DFT results

At the RPBE level, the (001) facet of CoCe₂Ge (Pmmn) (remark: on (001), nearest to Ce) shows a dissociative chemisorption energy of NH₃ with fragments on neighbouring sites at the RPBE level of -0.74 eV.